Calculated properties

Within r2SCAN, Ag2IrO4 (C2/m) is found to have a resistivity times mean free path along worst axis of 50.9 ×10⁻¹⁶ Ω m² and a spin polarisation of current of 14 %. Mg5Zr (C2/m) was studied in r2SCAN, where its elastic constant (C11) equals 70.3 GPa, its elastic constant (C12) equals 38.9 GPa, its elastic constant (C13) equals 33.0 GPa, its elastic constant (C22) equals 88.1 GPa, its elastic constant (C23) equals 11.3 GPa and its elastic constant (C33) equals 101 GPa. AgCa5Ga2 (I4/mcm) was studied in r2SCAN, where its unscreened plasma energy of free electrons equals 2.34 eV, its least unscreened plasma energy over polarisations equals 2.12 eV, its lowest plasmon equals 10.46 eV, its plasmonic quality −ε1/ε2 at 633 nm equals 0.74, its sunlight absorbed by an opaque piece equals 35 % and its daylight through a 10 nm film equals 38 %. Within r2SCAN, FeTaV (Imma) is found to have a magnetic moment of 0.51 μB per atom. Within r2SCAN, InLa2Pd4Sn3 (P-4m2) is found to have a width of hyperbolic range of 0.00 eV and a mean interband ε2 from 800 to 2500 nm of 26. Within r2SCAN, Cu4Pd2Y3 (C2/m) is found to have a permittivity at 633 nm (ε1) of -5.6 and a permittivity at 633 nm (ε2) of 9.5. Ba2CeNpS6 (P21/c) was studied in r2SCAN+rVV10 shifted to the HSE06 gap, where its refractive index at long wavelengths equals 2.47, its electronic permittivity equals 6.08, its refractive index at 589 nm equals 2.82, its birefringence at long wavelengths equals 0.016, its birefringence at 589 nm equals 0.035 and its onset of direct absorption at 1 per μm equals 2.23 eV. Within r2SCAN, Al4Ga2IrLa (P4/mmm) is found to have a nearest neighbours (Ga–Ga) of 2.44 Å, a nearest neighbours (Ir–Al) of 2.53 Å and a nearest neighbours (La–Ga) of 3.25 Å. PaPr2Rb2Se6 (C2/m) was studied in r2SCAN+rVV10, where its formation energy equals -1.90 eV per atom. Within r2SCAN, Sc4Ru2PdCu (R-3m) is found to have a nearest neighbours (Sc–Ru) of 2.76 Å, a nearest neighbours (Sc–Cu) of 2.77 Å and a nearest neighbours (Sc–Pd) of 2.79 Å. Within r2SCAN, CoNPtSr2 (P4/mmm) is found to have a shear modulus of 40.4 GPa, a Young's modulus of 103 GPa, a Poisson ratio of 0.28, a density of 7.28 g/cm³, a hydrostatic bulk modulus of 75.5 GPa and a universal anisotropy index of 1.4. AgBiCl5Na (C2/c) was studied in r2SCAN+rVV10, where its mean Bader charge (Na) equals 0.89 e, its mean Bader charge (Ag) equals 0.61 e, its mean Bader charge (Bi) equals 1.75 e and its mean Bader charge (Cl) equals -0.65 e.